1. SiO2(101) (α-cristobalite, 4.9 single silanols/nm²), band of the O-C stretch of CH bonded to two C and O (mixed with the Si-O stretch of OH bonded to Si; the lower in wavenumber of 2 such; one mode per cell) at the reacting site after the step O-SiMe3* + [AlMe2(OiPr)]2 → O-Al2Me3(OiPr)2* + SiMe4 (earlier: SiMe3(NMe2) binds at O-H and loses NMe2 as HNMe2), supercell cross-section 1.6 nm²: rev-vdW-DF2 (remark: the product may have lower forms) mean bond distance of the stretching bonds 1.458 Å